HfZrCTe in P-3m1, (11-20) slab, 8.7 Å film by HSE06 → electronic density of states near the Fermi level (within about 0.2 eV) 0.492 states/eV per atom
Hf2TaSe6 in R-3 by v2-sregTM → electronic density of states near the Fermi level (within about 0.2 eV) 0.418 states/eV per atom
Sc2Zr3Zn2 in R3m, (11-20) slab, 7.2 Å film by r2SCAN → electronic density of states near the Fermi level (within about 0.2 eV) 1.202 states/eV per atom
Ti4VIr3 in I4/mmm, (100) surface, 4.3 Å film by r2SCAN (remark: doubtful) → electronic density of states near the Fermi level (within about 0.2 eV) 0.762 states/eV per atom